Mo3TiN4 in P-3m1 | HSE06 | bulk modulus: 372 GPa
CdLi2Cl2Br2 in Cmmm | r2SCAN | mean atomic volume: 22.8 Å³ per atom